First-principles data

r2SCAN+U run on Ce3CCl5 (C2/c) finished: total magnetic moment per atom = 0.33 μ_B/atom
r²SCAN run on CaOsF6 (R-3) finished: total magnetic moment per atom = 0.00 μ_B/atom
r²SCAN run on trigonal AgO3Pd2 (P-3m1) finished: total magnetic moment per atom = 0.00 μ_B/atom
r2SCAN+U run on monoclinic F8InNp2 (C2/m) finished: total magnetic moment per atom = 0.00 μ_B/atom